{"compound": "CuGa2Ru", "space_group": "P4/mmm", "method": "r²SCAN", "remark": "doubtful", "mean Fermi velocity [10⁵ m/s]": 6.072}
{"compound": "F6HfMn", "space_group": "Fm-3m", "method": "AM05", "volume [Å³ per atom]": 17.3}
{"compound": "AlGaSb2", "space_group": "Pmn21", "method": "r2SCAN+D4+SOC", "hole mass (harmonic mean over directions) [m_e]": 0.133}
{"compound": "CuGa4AlTe8", "space_group": "P-42m", "method": "LDA", "remark": "doubtful: the gap is so narrow that the bands may be crossed or inverted", "calculated band gap [eV]": 0.07}
{"compound": "2H delafossite AlAuO2", "method": "LDA", "calculated smallest direct gap [eV]": 1.640}
{"compound": "VZn", "space_group": "P21/m", "method": "PBEsol", "volume [Å³ per atom]": 13.1}
{"compound": "BaCoO6Si", "space_group": "P312", "system": "lattice fixed to that of BaIrSiO6", "method": "LDA", "calculated band gap [eV]": 0.00}
{"compound": "Al2AsIn3Sb4", "space_group": "R3m", "system": "at p = 1.5 GPa", "method": "SevenNet-l3i5 (machine-learned potential)", "lowest optical phonon at the zone centre (negative if imaginary) [cm⁻¹]": 20.48}
{"compound": "Be2CdTe4Zn", "space_group": "I-4", "method": "r²SCAN", "density [g/cm³]": 5.467, "mean distance to the nearest neighbour [Å]": 2.530, "lattice constant a [Å]": 6.031, "lattice constant c [Å]": 11.79, "mean distance from the Be site to its 4 nearest neighbours [Å]": 2.468}
{"compound": "OSn2Zr6", "space_group": "P-3m1", "method": "r²SCAN", "density of states within about 0.2 eV of the Fermi level [states/eV per atom]": 0.766}
{"compound": "PtSbSr", "space_group": "P63/mmc", "method": "r²SCAN", "density [g/cm³]": 8.221, "mean distance to the nearest neighbour [Å]": 2.898, "lattice constant a [Å]": 4.509, "lattice constant c [Å]": 9.279, "mean distance from the Pt site to its 3 nearest neighbours [Å]": 2.603}
{"compound": "Al2AuTi", "space_group": "P4/mmm", "method": "HSE06", "calculated band gap [eV]": 0.00}
{"compound": "Ba2I2SSe", "space_group": "C2", "method": "PBEsol", "highest zone-centre vibration of the computed cell [cm⁻¹]": 384.0, "energy of mixing from BaSI and BaSeI in the C2/m structure [meV/atom]": 9.258}
{"compound": "MgMn2Hg2Te5", "space_group": "Imm2", "system": "on the lattice of MgCd2Hg2Te5", "method": "PBEsol", "net magnetic moment [μB per atom]": 1.00}
{"compound": "In2RbSe4Tl", "space_group": "P-6m2", "system": "biaxially strained by -2% in the (10-10) plane", "method": "r²SCAN", "volume [Å³ per atom]": 27.4}
{"compound": "Cd2Cs2SnTe4", "space_group": "C2/m", "method": "PBEsol", "remark": "doubtful", "mean electron effective mass [electron masses]": 0.33}
{"compound": "MnRh2Al3", "space_group": "P4/mmm", "system": "+3% biaxial strain in the (110) plane", "method": "MS1", "net magnetic moment [μB per atom]": 0.36}
{"compound": "FeAuF6", "space_group": "R-3", "method": "N12-SX", "largest spin moment on one atom [μB]": 4.149}
{"compound": "CdPb3S2Se2", "space_group": "R3m", "system": "-4.5% strain applied along the [11-20] axis", "method": "PBEsol", "remark": "doubtful: the gap is so narrow that the bands may be crossed or inverted", "calculated smallest direct gap [eV]": 0.425}
{"compound": "BaMgAu2Al2", "space_group": "P-3m1", "method": "PET-MAD-S 1.6 (machine-learned potential)", "volume [Å³ per atom]": 23.0}
{"compound": "Sr3SSe2", "space_group": "P-3m1", "method": "optB86b-vdW", "remark": "without LO-TO splitting", "highest zone-center phonon frequency [cm⁻¹]": 233}
{"compound": "N4NbTaZr2", "space_group": "Pmm2", "method": "PBEsol", "lowest optical phonon at the zone centre (negative if imaginary) [cm⁻¹]": 127.1, "electron-phonon coupling constant λ": 0.551, "electrons' mean free path at 300 K [nm]": 4.948}
{"compound": "Hf2In2O7", "space_group": "C2/m", "system": "lattice fixed to that of Sc2Hf2O7", "method": "HSE06", "calculated band gap [eV]": 4.48}
{"compound": "BC2In2", "space_group": "I4/mmm", "method": "PBEsol", "remark": "without LO-TO splitting", "highest zone-center phonon frequency [cm⁻¹]": 1475}